{"compound": "Fe₃CoNi₁₂", "space_group": "Amm2", "method": "r²SCAN", "average nearest-neighbor distance around Fe (CN = 12) [angstrom]": 2.483}